1. Pd (Fm-3m), (331) surface: r2SCAN+rVV10 surface energy per unit area 2.1 J m⁻²; vs observed: Pd (fcc, Fm-3m): mean surface energy = 2.1 J/m²
2. monoclinic Y2OBr2 (C2/m, no. 12): r2SCAN+rVV10 (remark: the magnetic order is undecided) net magnetic moment μ 0.2 μB per atom